| Crystal | Symmetry | Case | Theory | Remark | Result |
|---|---|---|---|---|---|
| Ta4Mo2ZnGa3 | Amm2 | - | r²SCAN | - | mean separation ⟨d⟩ between zinc and its 9 closest neighbors 2.626 Å |
| cesium auride oxide (Cs3AuO) | #194 | S_O, sublattice concentration 1/6 | HSE06 | - | computed maximum gap around the Fermi energy 2.458 eV; computed energy separation between the highest filled and lowest empty states 2.458 eV |
| Rh2AgSn2(101) slab | #127 | d_slab = 11.4 Å | MACE-MPA-0 (machine-learned potential) | - | γ_surf 0.92 J m⁻² |
| Sc2TaNbGe2(001) slab | #115 | d_slab = 7.4 Å | vdW-DF-C09 | doubtful | density of states N(E) averaged over approximately E_F ± 0.2 eV 1.017 states/eV per atom |
| rhombohedral perovskite potassium metaniobate | - | Rb substitutional on K, site fraction 1/7 | r²SCAN | - | unit cell dimension a 5.693 Å; cell length c 7.004 Å; mean distance between the dopant and its 12 nearest neighbours 2.870 Å; change in cell volume per atom 0.737 % |
| Mg3La3PdAu2(10-10) slab | #189 | d_slab = 20.1 Å | r2SCAN+SOC | - | computed band-gap energy 0.00 eV |
| Sr2ZnPAs(110) slab | #36 | d_slab = 16.3 Å | GGA-PBEsol | - | conduction band minimum below the vacuum level 2.02 eV |
| Ba3LaO4(100) slab | #139 | d_slab = 10.7 Å | r²SCAN | - | mean nearest-neighbor separation 2.492 Å; slab thickness d between the centres of the outermost atoms 8.419 Å; closest atom–atom distance 2.255 Å |
| Sc3CAs | #63 | La_Sc (14-fold site), 5.56% La doping | r²SCAN | - | unit cell dimension a 3.569 Å; lattice constant b 11.26 Å; cell length c 8.853 Å; mean distance between the dopant and its 2 nearest neighbours 2.467 Å; change in cell volume per atom 2.681 % |
| Ti2GaC MAX phase | #194 | Fe_Ga, sublattice concentration 1/8 | GGA-PBEsol | doubtful | total spin magnetic moment of the cell 1.859 Bohr magnetons |
| LaRh6Ge3As | #187 | Al_Ge, sublattice concentration 1/9 | r²SCAN | - | unit cell dimension a 7.159 Å; cell length c 3.905 Å; mean distance between the dopant and its 6 nearest neighbours 2.547 Å; change in cell volume per atom -0.045 % |
| TaNi2Te3 | P21/m | sheet, 2 layers | r2SCAN+rVV10 | - | cleavage energy 0.39 J m⁻² |